rock-salt NaBr (space group Fm-3m); HSE06; calculated bandgap energy 5.34 eV [experiment: band gap = 7.5 eV (NaCl structure)]
TlIn4I4Br (space group Immm); PBEsol; average distance from Br to its 6 nearest neighbors 3.291 Å
ordered Mg0.75Zn0.25O (space group P3m1, no. 156), under biaxial strain of +1.5% in the (0001) plane; PBEsol (remark: without LO-TO splitting); highest-frequency Γ mode without LO–TO splitting 626 1/cm
MgV2S4 (space group C2/m), on the lattice of MgV2Se4; PBEsol; net magnetic moment μ 0.05 μB/atom
Li2MgSiTe4 (space group I-42m, no. 121), -1% [100] uniaxial strain; HSE06; calculated minimum direct band gap 2.249 eV
zirconium niobium silicide (Zr3NbSi4) (space group Pm, no. 6); MACE-MPA-0 (machine-learned potential); lowest ω_opt(Γ) (< 0 if imaginary) 124.6 1/cm
La2PtNiZn4 intermetallic (space group Amm2, no. 38); r2SCAN+SOC; mean density of states in a window of roughly ±0.2 eV centred on E_F 0.438 states/eV per atom
Mg2Co3Ga intermetallic (space group R-3m, no. 166), under biaxial strain of -1% in the (0001) plane; r2SCAN; lowest ω_opt(Γ) (< 0 if imaginary) 146.7 1/cm
CuAgZnSnS4 (space group I-4); r2SCAN+SOC; volume per atom 21.3 Å³/atom
Na2RbTeF (space group P4/mmm, no. 123); PBEsol; formation enthalpy -1.55 eV atom⁻¹
hafnium tungsten silicide (HfWSi) (space group Pnma, no. 62); PBEsol; lowest ω_opt(Γ) (< 0 if imaginary) 98.26 1/cm
LiIrNiGa intermetallic (space group Imm2, no. 44); r2SCAN; calculated bandgap energy 0.00 eV
Pd5Al3 intermetallic (space group Cmmm, no. 65); LDA; mean density of states in a window of roughly ±0.2 eV centred on E_F 0.336 states/eV per atom
cobalt telluride (CoTe) (space group P6_3/mmc, no. 194), constrained to the CrTe lattice; MACE-MPA-0 (machine-learned potential) (remark: without LO-TO splitting); highest-frequency Γ mode without LO–TO splitting 89 1/cm
Mg2SCl2 (space group R-3m, no. 166); LDA; elastic stiffness constant C33 55.34 GPa; elastic stiffness constant C44 17.00 GPa; VRH Poisson's ratio 0.251
Sc6Pd3LiAg2 intermetallic (space group Immm, no. 71); PBEsol; volume per atom 18.2 Å³/atom
Ca2AuO2Br (space group R-3m); RS-DDH; calculated minimum direct band gap 4.736 eV
PdTl2Cl3Br (space group Amm2, no. 38); r2SCAN; first-shell Cl bond distance (max.) 2.333 Å
AuRaSeF (space group P4/nmm, no. 129); LDA; volume per atom 21.7 Å³/atom
gallium aluminum phosphide (GaAl2P3) (space group I-4m2, no. 119), 0.5 GPa; PBEsol; lowest ω_opt(Γ) (< 0 if imaginary) 106.4 1/cm; average lattice thermal conductivity at 300 K 39.58 W/(m·K); phonon thermal conductivity perpendicular to the c-axis at 300 K 44.03 W/(m·K); average κ_L at 300 K (isotopically pure) 40.39 W/(m·K)
orthorhombic WP, under biaxial strain of -2% in the (010) plane; PBEsol; mean density of states in a window of roughly ±0.2 eV centred on E_F 0.385 states/eV per atom; elastic strain energy 18.65 meV atom⁻¹; mean in-plane stress σ_∥ (positive = tensile) -10.50 GPa
Bi2Si2O7 (space group C2/m, no. 12), 12 GPa; HSE06; calculated bandgap energy 4.10 eV
vanadium osmium antimonide (VOsSb) (space group F-43m, no. 216); PET-OMat-S (machine-learned potential); formation enthalpy -0.07 eV atom⁻¹
palladium zinc nitride (PdZn3N) (space group Pm-3m, no. 221); SevenNet-l3i5 (machine-learned potential) (remark: without LO-TO splitting); highest-frequency Γ mode without LO–TO splitting 548 1/cm